Simulation summary

[PBEsol on HSE06 geometries] wurtzite gallium mononitride, pair made of a Cd substitutional on Ga and a missing N atom (Cd_Ga–v_N), charge +1, spin 1/2, about Cs symmetry, nucleus: Ga with 3 N at 1.89 Å, 3.24 Å from the atom with the most spin (remark: this charge is never the stable one; the isotropic part lacks core polarization): ⁶⁹Ga isotropic hyperfine coupling = 4.22 MHz, ⁶⁹Ga anisotropic hyperfine parameter b (A∥ = a + 2b) = 18.9 MHz